Simulation summary

Within r²SCAN+rVV10//rev-vdW-DF2, the reaction Ru(acac)2(CO)2* → Ru(CH3C(O)CHC(CH2)O)(acac)(CO)2* + H* on Ru(10-15) (acac: acetylacetonate) (remark: the same calculation in rev-vdW-DF2 missed its lab check) is found to have an Ea from the adsorbed reactant of 0.26 eV and an ETS − E(gas-phase reactant) of -3.93 eV.